Measurements on ZrO2 (phase not stated) find a band gap of 5.8 eV (gate oxide). Within HSE06 with spin-orbit coupling, ZrO2 (space group Pbca) is found to have a calculated VBM–CBM gap of 5.44 eV.